DFT results

reaction Mo(CH<sub>2</sub>CHCHCH<sub>2</sub>)* + O* → Mo(CH<sub>2</sub>CHCCH<sub>2</sub>)* + OH* on the Mo(110) surface | r2SCAN+rVV10//rev-vdW-DF2 (remark: this method puts whole depositions too far uphill; a bond is so stretched that an adsorbate may be little more than its pieces) | reaction energy for separately adsorbed reactants and products: 0.97 eV
the reaction CHCHC* + O* → CCHC* + OH* on Rh(111) | rev-vdW-DF2 (remark: not checked against measurements) | reaction energy for separately adsorbed reactants and products: 0.52 eV